First-principles data

Within scalar-relativistic Hartree-Fock, a pair of neutral O and S atoms in vacuum (pair energy minus the sum of the isolated-atom energies, lowest state found) (remark: not checked against measurements) is found to have an interatomic potential at 0.35 Å of 869.1 eV, an interatomic potential at 0.4 Å of 619.4 eV, an interatomic potential at 0.45 Å of 457.2 eV, an interatomic potential at 0.5 Å of 348.6 eV, an interatomic potential at 0.6 Å of 216.6 eV and an interatomic potential at 0.7 Å of 126.4 eV.
Within harmonic transition-state theory on RPBE//rev-vdW-DF2, the surface step Ru(OH)F4* + H* → RuF4* + H2O* on the (0001) face of ruthenium (remark: the saddle is only one stage's, and another may be higher; DFT didn't follow the whole path) is found to have a log10 of the forward reaction rate per site in s⁻¹ at unit coverages and 200 °C of 1.4, a log10 of the forward reaction rate per site in s⁻¹ at unit coverages and 300 °C of 3.5, a log10 of the forward reaction rate per site in s⁻¹ at unit coverages and 400 °C of 5.1 and a 300 °C reverse rate constant per site at unit coverages, log10(k/s⁻¹) of 4.8.
Within DD-r2SCAN, the Cr_Hf defect in monoclinic HfO2 (ground-state configuration in each charge state) (remark: not checked against measurements) is found to have a charge-state -2 relaxation volume, Fermi level pinned to the valence band edge of 4.9 Å^3 and a relaxation volume for q = -2, E_F at the CBM of 2.4 Å^3.
initially clean Ir(100) after adsorption of 3.4 H atoms per nm² (1.18 nm² slab cell) was studied in rev-vdW-DF2//r2SCAN+rVV10 (remark: r2SCAN+rVV10 missed its lab check on level shifts), where its work function equals 5.74 eV and its modification-induced work function change, ΔΦ equals -0.06 eV.
The Bi_In defect in GaInZnO4 [#160] was studied in r2SCAN with HSE06 band edges (remark: spin-orbit coupling matters here, and is left out; a charge may not be stable; the host's gap may be too narrow), where its (2+/+) level relative to the valence band maximum equals 1.42 eV, its (2+/+) level's depth below the conduction band minimum equals 1.61 eV, its (+/0) level relative to the valence band maximum equals 1.62 eV and its (+/0) level's depth below the conduction band minimum equals 1.41 eV.
Within LAK on r2SCAN geometries, an O atom (bonded to 1 In and 2 Ga; 3.41 Å from the defect) at an O vacancy (charge +2; the missing O was bonded to 1 In and 2 Ga; nearest metals Ga at 2.3 Å, Ga at 2.3 Å, Ga at 2.6 Å, Ga at 2.8 Å and In at 3.1 Å) in amorphous InGaO_x (In/Ga = 1/1) (remark: such values missed their lab check; a learned potential made the glass) is found to have a ¹⁷O C_Q of 2.50 MHz.
Within B3LYP-D4/C-PCM, the second intermediate (Int2) for HF2⁻ attack on GaF2(H2O)-OGa(OH)2(H2O) (a cluster representing Ga2O3) leading to Ga–O bond rupture in water (3 further explicit waters, etchant at 1 mol/L, a path on which the metal first binds the new group; at this point: with the bond whole and a new group other than water on the metal) is found to have a gallium–oxygen separation along the bond to the leaving group of 2.009 Å.
Within scalar-relativistic PBE0, a pair of neutral H and Nb atoms in vacuum (lowest-energy state found, zero impact parameter, as a function of c.m. collision energy) (remark: not checked against measurements) is found to have a minimum approach distance at an energy of 1000 eV of 0.1829 Å and a minimum approach distance at an energy of 3000 eV of 0.0973 Å.
Within PBE0-D3(BJ)//ωB97X-D3(BJ), the gas-phase dissociative electron attachment e⁻ + SiMe(NCO) → Si(NCO) + CH3⁻ (remark: not checked against measurements) is found to have a 0 K thermochemical limit for the reaction of 3.09 eV.
the gas-phase electron-impact dissociative ionization e + SnH(NH2)2 → SnH(NH2)⁺ + NH2 + 2e was studied in B2GP-PLYP-D3(BJ)//ωB97X-D3(BJ) (remark: not checked against measurements), where its 0 K thermochemical limit for the reaction equals 10.00 eV.
Within rev-vdW-DF2//r2SCAN+rVV10, the etch step (*Si)3SiBr + HBr(g) → (*Si)2SiBr2 + *SiH (HBr breaking the Si-Si back bond) on Si(111), with one H on each top Si atom (1.15 nm² cell) (remark: r2SCAN+rVV10 missed its lab check on barriers; a higher saddle may lie on the way; a lower path may exist; other bonds change too) is found to have an intrinsic activation barrier (referenced to the adsorbed reactants) of 1.81 eV, a transition state energy E_TS referenced to the free reactants of 1.60 eV and an activation energy E_a of the reverse reaction from an intermediate of 1.52 eV.
Within ωB97X-D3(BJ), the transition state of the gas-phase protolysis Cu(iPr-amd) + N2H4 → Cu(NH2NH) + HiPr-amd (singlet path; HiPr-amd: N,N'-diisopropylacetamidine, iPr-amd: N,N'-diisopropylacetamidinate) is found to have a bond-breaking Cu···N distance of 1.92 Å, a Cu-N Mayer bond order (breaking bond) of 0.57, a bond-breaking H···N distance of 1.35 Å, a H-N Mayer bond order (breaking bond) of 0.57, a distance between the Cu and N atoms of the bond being made of 1.93 Å and a BO_Mayer(Cu–N) of the forming bond of 0.69.
Within HSE06 on r2SCAN+rVV10 geometries, monoclinic (P21/c) HfO2 with Ca on 3.12% of the cation sites and compensating vacancies on 1.56% of the O sites (stress-free, one quasi-random Hf31CaO63 cell) (remark: not checked against measurements) is found to have a highest occupied electronic level measured from that of the polar Pca2_1 structure, with energies lined up at the anions of 0.04 eV and a conduction band edge relative to that of the polar Pca21 phase, with levels aligned at the anions of 0.23 eV.
wz-ZnO:Li,Ga with 8.33% Li and 8.33% Ga as percentages of all cation sites (zero external stress, random alloy modelled by one Zn40Li4Ga4O48 SQS, no domain walls) was studied in DFT-HSE06 (remark: not checked against measurements), where its e33 equals 1.10 C m⁻², its e31 equals -0.57 C m⁻², its e15 equals -0.41 C m⁻² and its e31,eff of a substrate-clamped thin film equals -1.10 C m⁻².
layered hexagonal (held flat) GaN (clamped to the wurtzite phase's (0001) plane at +1% biaxial strain) was studied in DFT-PBEsol (remark: the same calculation in HSE06 missed its lab check), where its calculated E_g equals 1.8 eV.
Within DFT-r2SCAN, an O atom (bonded to 4 In; 2.47 Å from the defect) at interstitial H (charge +1; as a hydroxyl; nearest metals In at 2.4 Å, In at 2.7 Å, In at 2.8 Å, In at 2.9 Å and In at 3.3 Å) in amorphous In-Zn oxide (In:Zn = 2:1) (remark: such values missed their lab check; a learned potential made the glass; the sign means little, as η is near 1) is found to have a ¹⁷O C_Q of 1.81 MHz and an electric-field-gradient (EFG) asymmetry η of 0.93.